{"formula": "the gas-phase dissociative ionization e⁻ + guan → (CH3)2CHNC(N(CH3)2)NC(CH3)2⁺ + H + 2 e⁻", "case": "parent molecule: the neutral radical of the N,N'-diisopropyl-2-dimethylamidoguanidinato ligand", "xc": "B2GP-PLYP-D3(BJ)//ωB97X-D3(BJ)", "remark": "not checked against measurements", "reaction threshold energy from thermochemistry at 0 K [eV]": 8.14}
{"formula": "dissociative electron ionisation of an isolated GaH(NH2) molecule into Ga(NH2)⁺, atomic hydrogen and 2 outgoing electrons", "xc": "PBE0-D3(BJ)//ωB97X-D3(BJ)", "remark": "not checked against measurements", "reaction threshold energy from thermochemistry at 0 K [eV]": 9.74}
{"formula": "gas-phase dissociative ionization e⁻ + Mg(OEt) → Mg⁺ + OEt + 2 e⁻", "xc": "B2GP-PLYP-D3(BJ)//ωB97X-D3(BJ)", "remark": "not checked against measurements; a structure keeps a stray imaginary mode", "reaction threshold energy from thermochemistry at 0 K [eV]": 10.08}
{"formula": "gas-phase dissociative ionization e⁻ + Sb(NMe2)3 → Sb(NMe2)2⁺ + NMe2 + 2 e⁻", "xc": "ωB97M-V//ωB97X-D3(BJ)", "remark": "not checked against measurements", "reaction threshold energy from thermochemistry at 0 K [eV]": 8.39}
{"formula": "gas-phase dissociative electron attachment e⁻ + InH2Me → InHMe + H⁻", "xc": "ωB97M-V//ωB97X-D3(BJ)", "remark": "not checked against measurements", "reaction threshold energy from thermochemistry at 0 K [eV]": 2.29}
{"formula": "F⁻ production by DEA to gas-phase RuF(CO)2 with Ru(CO)2 as the neutral fragment", "xc": "PBE0-D3(BJ)//ωB97X-D3(BJ)", "remark": "not checked against measurements", "reaction threshold energy from thermochemistry at 0 K [eV]": 1.56}
{"formula": "appearance of I⁺ from gaseous PI3 under electron impact (co-products: PI2 + 2 e⁻)", "xc": "CCSD(T)//ωB97X-D3(BJ)", "remark": "not checked against measurements", "reaction threshold energy from thermochemistry at 0 K [eV]": 12.03}
{"formula": "the gas-phase dissociative ionization e⁻ + AlH2(iPr) → AlH(iPr)⁺ + H + 2 e⁻", "xc": "PBE0-D3(BJ)//ωB97X-D3(BJ)", "remark": "not checked against measurements", "reaction threshold energy from thermochemistry at 0 K [eV]": 9.85}
{"formula": "the gas-phase dissociative ionization e⁻ + SnF4(PMe3) → SnF3(PMe3)⁺ (as loosely held pieces) + F + 2 e⁻", "xc": "ωB97M-V//ωB97X-D3(BJ)", "remark": "not checked against measurements", "reaction threshold energy from thermochemistry at 0 K [eV]": 9.74}
{"formula": "process e⁻ + SO2(OH) → SO2⁻ + OH (DEA, gas phase)", "xc": "B2GP-PLYP-D3(BJ)//ωB97X-D3(BJ)", "remark": "not checked against measurements", "reaction threshold energy from thermochemistry at 0 K [eV]": -0.08}
{"formula": "dissociative electron ionisation of an isolated MoCl2(NH2) molecule into MoCl(NH2)⁺, atomic chlorine and 2 outgoing electrons", "xc": "PBE0-D3(BJ)//ωB97X-D3(BJ)", "remark": "not checked against measurements", "reaction threshold energy from thermochemistry at 0 K [eV]": 11.85}
{"formula": "gas-phase dissociative ionization e⁻ + MoOCl(NMe2) → MoCl(NMe2) + O⁺ + 2 e⁻", "xc": "ωB97M-V//ωB97X-D3(BJ)", "remark": "not checked against measurements; a ground state's spin is unsure", "reaction threshold energy from thermochemistry at 0 K [eV]": 20.23}
{"formula": "the gas-phase dissociative electron attachment e⁻ + GeClI2 → GeClI⁻ + I", "xc": "B2GP-PLYP-D3(BJ)//ωB97X-D3(BJ)", "remark": "not checked against measurements", "reaction threshold energy from thermochemistry at 0 K [eV]": -0.65}
{"formula": "dipolar dissociation (DD) channel e⁻ + AsOI → O⁻ + [AsI]⁺ + e⁻ (gas phase)", "xc": "B2GP-PLYP-D3(BJ)//ωB97X-D3(BJ)", "remark": "not checked against measurements", "reaction threshold energy from thermochemistry at 0 K [eV]": 11.99}
{"formula": "F⁻ production by DEA to gas-phase SiF(OSiH3) with Si(OSiH3) as the neutral fragment", "xc": "B2GP-PLYP-D3(BJ)//ωB97X-D3(BJ)", "remark": "not checked against measurements", "reaction threshold energy from thermochemistry at 0 K [eV]": 3.14}
{"formula": "gas-phase dissociative electron attachment e⁻ + Zr(NMe2)2(OH)2 → Zr(NMe2)2(OH) + OH⁻", "xc": "r2SCAN-D4//ωB97X-D3(BJ)", "remark": "not checked against measurements", "reaction threshold energy from thermochemistry at 0 K [eV]": 3.63}
{"formula": "gas-phase dissociative electron attachment e⁻ + SiH2(iPr) → SiH(iPr)⁻ + H", "xc": "CCSD(T)//ωB97X-D3(BJ)", "remark": "not checked against measurements", "reaction threshold energy from thermochemistry at 0 K [eV]": 2.00}
{"formula": "dipolar dissociation (DD) channel e⁻ + WHF2 → F⁻ + [WHF]⁺ + e⁻ (gas phase)", "xc": "B2GP-PLYP-D3(BJ)//ωB97X-D3(BJ)", "remark": "not checked against measurements; a ground state's spin is unsure", "reaction threshold energy from thermochemistry at 0 K [eV]": 10.79}
{"formula": "the gas-phase ion-pair formation e⁻ + MgF → Mg⁺ + F⁻ + e⁻", "xc": "ωB97M-V//ωB97X-D3(BJ)", "remark": "not checked against measurements", "reaction threshold energy from thermochemistry at 0 K [eV]": 8.62}
{"formula": "appearance of H⁺ from gaseous WO2H2 under electron impact (co-products: WO2H + 2 e⁻)", "xc": "B2GP-PLYP-D3(BJ)//ωB97X-D3(BJ)", "remark": "not checked against measurements", "reaction threshold energy from thermochemistry at 0 K [eV]": 17.00}
{"formula": "gas-phase dissociative electron attachment e⁻ + SiEt(NMe2)2 → SiEt(NMe2) + NMe2⁻", "xc": "r2SCAN-D4//ωB97X-D3(BJ)", "remark": "not checked against measurements", "reaction threshold energy from thermochemistry at 0 K [eV]": 1.88}
{"formula": "process CF3CF2CH3(g) + e⁻ → CF3CF2CH2⁺(g, rearranged) + H(g) + 2e⁻", "case": "parent molecule: 1,1,1,2,2-pentafluoropropane", "xc": "ωB97M-V//ωB97X-D3(BJ)", "reaction threshold energy from thermochemistry at 0 K [eV]": 12.51}
{"formula": "the gas-phase dissociative electron attachment e⁻ + GaCl3(thf) → GaCl2(thf) + Cl⁻", "case": "thf: tetrahydrofuran", "xc": "ωB97M-V//ωB97X-D3(BJ)", "remark": "not checked against measurements", "reaction threshold energy from thermochemistry at 0 K [eV]": 0.91}
{"formula": "the gas-phase dissociative ionization e⁻ + MoEtCl → MoCl + C2H5⁺ + 2 e⁻", "xc": "B2GP-PLYP-D3(BJ)//ωB97X-D3(BJ)", "remark": "not checked against measurements", "reaction threshold energy from thermochemistry at 0 K [eV]": 10.62}
{"formula": "gas-phase ion-pair formation e⁻ + Al(acac)3 → Al(acac)2⁺ + acac⁻ + e⁻", "case": "acac: acetylacetonato", "xc": "r2SCAN-D4//ωB97X-D3(BJ)", "remark": "not checked against measurements", "reaction threshold energy from thermochemistry at 0 K [eV]": 6.34}
{"formula": "appearance of F⁺ from gaseous HfF4(C2H4) under electron impact (co-products: HfF3(C2H4) + 2 e⁻)", "xc": "PBE0-D3(BJ)//ωB97X-D3(BJ)", "remark": "not checked against measurements", "reaction threshold energy from thermochemistry at 0 K [eV]": 23.24}
{"formula": "dipolar dissociation (DD) channel e⁻ + GeBr2I2 → Br⁻ + [GeBrI2]⁺ + e⁻ (gas phase)", "xc": "PBE0-D3(BJ)//ωB97X-D3(BJ)", "remark": "not checked against measurements", "reaction threshold energy from thermochemistry at 0 K [eV]": 7.45}
{"formula": "gas-phase dissociative electron attachment e⁻ + dmap → (CH3)2NCH2C(O)CH3 + H⁻", "case": "parent molecule: 1-dimethylamino-2-propoxyl radical", "xc": "CCSD(T)//ωB97X-D3(BJ)", "remark": "not checked against measurements", "reaction threshold energy from thermochemistry at 0 K [eV]": -0.17}
{"formula": "the gas-phase dissociative electron attachment e⁻ + ZnBr2 → ZnBr + Br⁻", "xc": "B2GP-PLYP-D3(BJ)//ωB97X-D3(BJ)", "remark": "not checked against measurements", "reaction threshold energy from thermochemistry at 0 K [eV]": 0.54}
{"formula": "gas-phase dissociative electron attachment e⁻ + InCl2(SMe) → InCl(SMe) + Cl⁻", "xc": "CCSD(T)//ωB97X-D3(BJ)", "remark": "not checked against measurements", "reaction threshold energy from thermochemistry at 0 K [eV]": 0.25}
{"formula": "dissociative ionization of gaseous C2F5Br to CF2Br⁺ + CF3 + 2e⁻ by electron impact", "case": "parent molecule: bromopentafluoroethane", "xc": "r2SCAN-D4//ωB97X-D3(BJ)", "reaction threshold energy from thermochemistry at 0 K [eV]": 12.00}
{"formula": "F⁻ production by DEA to gas-phase RhF(CO)2 with Rh(CO)2 as the neutral fragment", "xc": "ωB97M-V//ωB97X-D3(BJ)", "remark": "not checked against measurements", "reaction threshold energy from thermochemistry at 0 K [eV]": 1.05}